At the r²SCAN level, CrNb9O6 in P4mm shows a total magnetic moment per atom of 0.00 μB/atom.

At the r²SCAN level, FeNi2Au in P4/mmm shows a total magnetic moment per atom of 1.19 μB/atom.

At the r²SCAN level, ScMnB3C in Pbam shows a total magnetic moment per atom of 0.00 μB/atom.

According to r²SCAN+U, Be2MnO3 in Pna21 has a total magnetic moment per atom of 0.00 μB/atom.

At the PBEsol level, Ti2Co3CuGa2 in P4/nmm (remark: the magnetic order is undecided) shows a total magnetic moment per atom of 0.09 μB/atom.

According to r²SCAN, Zr2CuSi in P21/c has a total magnetic moment per atom of 0.00 μB/atom.

At the r²SCAN+U level, MgV2O4 in I41/a shows a total magnetic moment per atom of 0.00 μB/atom.

At the HSE06 level, CaTi2O4 in Cmcm shows a total magnetic moment per atom of 0.00 μB/atom.

At the r²SCAN level, Ni4Co4RhS8 in F-43m shows a total magnetic moment per atom of 0.00 μB/atom.

At the r²SCAN level, K3Mg3Mn2Zn7P9 in P3m1 shows a total magnetic moment per atom of 0.00 μB/atom.

At the r²SCAN level, Cu2SiO3 in P1 shows a total magnetic moment per atom of 0.00 μB/atom.

At the r²SCAN level, Ti5Mn4 in C2/m shows a total magnetic moment per atom of 0.00 μB/atom.

At the r²SCAN+rVV10 level, MgHg3O4 in Pmc21 shows a total magnetic moment per atom of 0.00 μB/atom.

At the r²SCAN level, La3TiBi5 in P63/mcm shows a total magnetic moment per atom of 0.00 μB/atom.

According to r²SCAN+rVV10, NbPTe3Se in Cmmm has a total magnetic moment per atom of 0.00 μB/atom.

According to HSE06+D3, Ag3CuTeS in P21/m has a total magnetic moment per atom of 0.00 μB/atom.